{"formula": "Pd2GeSi", "sg": "Pmc21, #26", "xc": "PBE", "electronic DOS in a window of about ±0.2 eV centered on the Fermi energy [states/eV per atom]": 0.279}
{"formula": "RuCoAl2(110) surface", "sg": "P4/mmm, #123", "case": "10.3 Å film", "xc": "PBEsol", "electronic DOS in a window of about ±0.2 eV centered on the Fermi energy [states/eV per atom]": 0.819}
{"formula": "YB2", "case": "film with its surfaces parallel to the (11-20) planes, about 10 Å thick, with Al for the outermost Y", "xc": "LDA", "electronic DOS in a window of about ±0.2 eV centered on the Fermi energy [states/eV per atom]": 0.355}
{"formula": "FeS", "sg": "P4/nmm, #129", "case": "ultrathin sheet, 3 layers", "xc": "PBE", "remark": "doubtful", "electronic DOS in a window of about ±0.2 eV centered on the Fermi energy [states/eV per atom]": 0.525}